Simulation summary

According to hybrid DFT (HSE06), an O vacancy holding one H in amorphous In-Ga-Zn oxide (In:Ga:Zn = 1:3:6) (mean over 3 sites with 2 Ga + 2 Zn around the site, Fermi level at the conduction band minimum, against ½O2 and ½H2) (remark: a learned potential made the glass; not checked against measurements) has a formation energy (charge +1) of 3.59 eV.
According to harmonic transition-state theory on rev-vdW-DF2, the reaction MoOCl3* → MoOCl2* + Cl* on Si-terminated Mo3Si(110) (remark: this method missed its lab check on barriers) has a log10 of the forward rate constant in s⁻¹ (200 °C) of 11.6, a log10 of the forward rate constant in s⁻¹ (300 °C) of 11.9, a log10 of the forward rate constant in s⁻¹ (400 °C) of 12.1, a log10 of the backward rate constant in s⁻¹ (300 °C, per site at unit coverages) of 9.4 and a log10 of the reaction probability per collision from the gas (300 °C) of 0.0.
At the RPBE//r2SCAN+rVV10 level, the reaction Si* + F* + Ga(NMe2)3(g) → Si(NMe2)* + GaF(NMe2)2(g) at a top Si atom (originally bonded to 3 O and 1 F) on a-SiO2 with 4.1 F/nm² (simulation cell with a 1.45 nm² cross-section parallel to the surface) (remark: not checked against measurements; a state may be metastable; one patch of a glass that a learned potential made) shows a reaction energy of the ligand's uptake of 0.00 eV.
According to r2SCAN+rVV10, wurtzite-type AlN with calcium substituted on 16.7% and hafnium on 16.7% of the cation sites ((0001) layer biaxially strained by -1%, one Al32Ca8Hf8N48 quasirandom cell, no configurational averaging) (remark: this method missed its lab check) has an electromechanical coupling kt² of 8.3 %.
According to rev-vdW-DF2, the reaction Ru(CH3)Cp(CO)2* → RuCp(CO)2* + CH3* on Ru(0001) (remark: this method puts whole depositions too far uphill) has a reaction energy (each species adsorbed separately) of -1.25 eV.
According to transition-state theory on optB88-vdW//r2SCAN+rVV10 (no better than guessing on published processes), the initial uptake of MoCl5 with no inhibitor on bare Pt(111) surface relative to amorphous SiO2 with 4.1 OH nm⁻² (at 10 Pa precursor) (remark: r2SCAN+rVV10 missed its lab check on sticking probabilities; first steps on ideal surfaces, not a film's selectivity; one patch of a glass that a learned potential made; the limits are for a further step that takes 1 s or no time; the slab has a lower form; this approach missed its lab check on selectivity; uptake on Pt(111) may be too high; uptake on SiO2 may be too low) has a lower limit of log10 of the uptake rate on Pt(111) over that on SiO2 (550 °C) of -2.0 and a upper limit of log10 of the uptake rate on Pt(111) over that on SiO2 (550 °C) of 1.0.
According to r2SCAN + a Boltzmann size-effect model, rock-salt LuS (single-crystalline, (001) top surface, I ∥ [110], specularity parameter p = 0 at all surfaces) (remark: not checked against measurements; its bulk resistivity comes from a calculation that missed its lab check; the phonons aren't converged) has a thin-film resistivity at 295 K (5 nm thick) of 32.2 μΩ cm, a thin-film resistivity at 295 K (10 nm thick) of 29.1 μΩ cm and a thin-film resistivity at 295 K (20 nm thick) of 27.6 μΩ cm.
At the LDA on rescaled PBEsol geometries level, the surface step with line direction [010] on the (100) plane of Mo (Im-3m) (unreconstructed, monatomic step, from vicinal (301), terrace width 4.7 Å) (remark: such dipoles came out smaller than the few measured ones) shows a step dipole moment per period (positive if it lowers the work function) of 0.015 D.
At the DFT (r2SCAN) level, a Ga atom (neighbours O at 1.81, 1.85, 1.93, 1.95 and 2.09 Å; nearest metal In at 3.02 Å) in amorphous In-Ga-Zn-O (In:Ga:Zn = 5:1:6) (melt-quench model no. 4, without defects) (remark: not checked against measurements; a learned potential made the glass) shows an initial-state Ga 1s binding-energy shift (relative to its element's mean in the defect-free film) of -0.20 eV.
According to harmonic transition-state theory on RPBE//rev-vdW-DF2, CH3C(CH2)CH3 ligand detachment from Rh(CH3C(CH2)CH3)(CO)2* to give Rh(CO)2* and CH3C(CH2)CH3* on the Al/Rh termination of RhAl(110) has a log10 of the forward rate constant in s⁻¹ (200 °C) of 11.1, a log10 of the forward rate constant in s⁻¹ (300 °C) of 11.7, a log10 of the forward rate constant in s⁻¹ (400 °C) of 12.1 and a log10 of the backward rate constant in s⁻¹ (300 °C, per site at unit coverages) of 12.8.
At the optB88-vdW//rev-vdW-DF2 level, the reaction Al(dmap)(CH3)2* → Al(dmap)(CH3)* + CH3* on Cu(111) (dmap: 1-dimethylamino-2-propoxide) (remark: this method puts whole depositions too far uphill) shows a reaction energy (each species adsorbed separately) of 0.20 eV.
According to ωB97M-V/C-PCM//B3LYP-D4, the aqueous cleavage of the Si-N bond of Si(OH)3-NH2 (a cluster model of silicon nitride) by HF with HCl (3 further explicit waters, etchant at 1 mol/L, its parts already together, associative path) (remark: this method missed its lab check; the change with temperature is unreliable; ωB97M-V's Si-N barriers are far below those from measured etch rates) has a log10 of the Eyring rate per bond in s⁻¹ (80 °C, 1 mol/L of preassociated etchant) of 10.0.